Compound	Space group	Case	Theory	High-frequency dielectric constant used as input to AMSET
SnGe2O6	P4_2/mnm, No. 136	temperature: 900, bands: hse06, carriers: holes, doping: 19	perturbation theory (r2SCAN)	4.1
Ag2Al2TeS3	C2, No. 5	-	perturbation theory (r2SCAN)	5.9
calcite-type InBO3	R-3c	-	perturbation theory (r2SCAN)	3.4
Cd4GeSe6	Cc, No. 9	-	perturbation theory (r2SCAN)	6.9
Sn2SeS	Pmc2_1, No. 26	-	perturbation theory (r2SCAN)	13.9
Zn2SnGeAs4	I-4, No. 82	-	perturbation theory (r2SCAN)	13.8
CdBeSe2	I-42d, No. 122	-	perturbation theory (r2SCAN)	6.1
α-CuGaO2	-	-	perturbation theory (r2SCAN)	5.5
AuSbS	Pca2_1, No. 29	-	perturbation theory (r2SCAN)	14.1
SrAlSiN3	Cc, No. 9	temperature: 600, bands: hse06, carriers: holes, doping: 19	perturbation theory (r2SCAN)	4.6
ilmenite-type TiSnO3	R-3	-	perturbation theory (r2SCAN)	5.7
pyrite-type MgSe2	-	-	perturbation theory (r2SCAN)	6.5
OsSbTe	P2_1/c, No. 14	-	perturbation theory (r2SCAN)	16.5
Ag2In2SeS3	C2, No. 5	-	perturbation theory (r2SCAN)	7.0
AgZnInTe3	C2221	temperature: 600, bands: hse06, carriers: electrons, doping: 19	perturbation theory (r2SCAN)	9.1
MgMoN2	P63/mmc	-	perturbation theory (r2SCAN)	11.2